Hf3AlB8 in P6/mmm; r²SCAN; weighted surface energy γ̄ (Wulff shape) 2.68 J m-2; largest {hkl} Wulff area fraction 58 %; degree of flatness of the equilibrium particle shape 1.089; equilibrium morphology sphericity 0.94; formation energy at a particle size of 5 nm -0.555 eV/atom
Zr3Ge in P42/n, face: (1 1 0); r²SCAN; weighted surface energy γ̄ (Wulff shape) 1.83 J m-2; largest {hkl} Wulff area fraction 20 %; degree of flatness of the equilibrium particle shape 1; elongation of the crystal's equilibrium form 1.01; equilibrium morphology sphericity 0.97; formation energy at a particle size of 5 nm -0.299 eV/atom
cubic double perovskite Sr₂AlTaO₆; r²SCAN (remark: with most of the surface rearranged); weighted surface energy γ̄ (Wulff shape) 1.47 J m-2; degree of flatness of the equilibrium particle shape 1; elongation of the crystal's equilibrium form 1; equilibrium morphology sphericity 0.96; formation energy at a particle size of 5 nm -3.237 eV/atom
Ca3AgAl3Ge2 in P-62m; r2SCAN+rVV10; weighted surface energy γ̄ (Wulff shape) 1.04 J m-2; degree of flatness of the equilibrium particle shape 1.121; elongation of the crystal's equilibrium form 1; equilibrium morphology sphericity 0.96; formation energy at a particle size of 5 nm -0.270 eV/atom
trigonal Zr₆C₂N in P3̄m1; r²SCAN; weighted surface energy γ̄ (Wulff shape) 1.888 J m-2; degree of flatness of the equilibrium particle shape 1.05; elongation of the crystal's equilibrium form 1; formation energy at a particle size of 5 nm -0.662 eV/atom
AlHf3N2 in P63/mmc; GGA-PBEsol; weighted surface energy γ̄ (Wulff shape) 2.032 J m-2; largest {hkl} Wulff area fraction 49 %; degree of flatness of the equilibrium particle shape 1; elongation of the crystal's equilibrium form 1.23; equilibrium morphology sphericity 0.93; formation energy at a particle size of 5 nm -1.167 eV/atom
tetragonal Ag₂ZnSiTe₄ in I4̄2m; r2SCAN+rVV10 (remark: with most of the surface rearranged); weighted surface energy γ̄ (Wulff shape) 0.41 J m-2; largest {hkl} Wulff area fraction 38 %; degree of flatness of the equilibrium particle shape 1.039; elongation of the crystal's equilibrium form 1; equilibrium morphology sphericity 0.95; formation energy at a particle size of 5 nm -0.067 eV/atom
La2Zr3Ge4 in Pnma; r²SCAN; weighted surface energy γ̄ (Wulff shape) 1.28 J m-2; largest {hkl} Wulff area fraction 21 %; degree of flatness of the equilibrium particle shape 1.094; elongation of the crystal's equilibrium form 1.03; equilibrium morphology sphericity 0.95; formation energy at a particle size of 5 nm -0.704 eV/atom
orthorhombic TmNi₃As₂ in Pmmn; r2SCAN+rVV10; weighted surface energy γ̄ (Wulff shape) 1.59 J m-2; largest {hkl} Wulff area fraction 46 %; degree of flatness of the equilibrium particle shape 1.011; elongation of the crystal's equilibrium form 1.02; equilibrium morphology sphericity 0.95; formation energy at a particle size of 5 nm -0.608 eV/atom
rhombohedral FeCo₆ in R3̄m; r²SCAN; weighted surface energy γ̄ (Wulff shape) 2.57 J m-2; degree of flatness of the equilibrium particle shape 1; elongation of the crystal's equilibrium form 1; equilibrium morphology sphericity 0.96; formation energy at a particle size of 5 nm 0.170 eV/atom
Y6Ni2Cu in P-62m; r2SCAN+rVV10 (remark: with most of the surface rearranged); weighted surface energy γ̄ (Wulff shape) 1.22 J m-2; largest {hkl} Wulff area fraction 35 %; degree of flatness of the equilibrium particle shape 1.05; elongation of the crystal's equilibrium form 1; equilibrium morphology sphericity 0.97; formation energy at a particle size of 5 nm 0.073 eV/atom
orthorhombic Sr₂Pb in Pnma; r2SCAN+rVV10; weighted surface energy γ̄ (Wulff shape) 0.682 J m-2; largest {hkl} Wulff area fraction 29 %; degree of flatness of the equilibrium particle shape 1.01; elongation of the crystal's equilibrium form 1; equilibrium morphology sphericity 0.96; formation energy at a particle size of 5 nm -0.512 eV/atom
orthorhombic ordered Mg₀.₈Zn₀.₂Se in Cmc2₁; r2SCAN+rVV10; weighted surface energy γ̄ (Wulff shape) 0.64 J m-2; largest {hkl} Wulff area fraction 16 %; degree of flatness of the equilibrium particle shape 1.045; formation energy at a particle size of 5 nm -1.190 eV/atom
Cu4Zn3Ga2 in P4/mmm; r2SCAN+rVV10; weighted surface energy γ̄ (Wulff shape) 1.44 J m-2; largest {hkl} Wulff area fraction 38 %; degree of flatness of the equilibrium particle shape 1.065; elongation of the crystal's equilibrium form 1; equilibrium morphology sphericity 0.93; formation energy at a particle size of 5 nm 0.050 eV/atom
hexagonal Ti₄AgGaC₂ in P6̄m2; r²SCAN; weighted surface energy γ̄ (Wulff shape) 1.642 J m-2; largest {hkl} Wulff area fraction 41 %; degree of flatness of the equilibrium particle shape 1.5; elongation of the crystal's equilibrium form 1; equilibrium morphology sphericity 0.86; formation energy at a particle size of 5 nm -0.489 eV/atom
trigonal Cd₄Ta₂O₉ in P3̄c1; r²SCAN; weighted surface energy γ̄ (Wulff shape) 0.93 J m-2; largest {hkl} Wulff area fraction 37 %; degree of flatness of the equilibrium particle shape 1.265; elongation of the crystal's equilibrium form 1; equilibrium morphology sphericity 0.89; formation energy at a particle size of 5 nm -2.061 eV/atom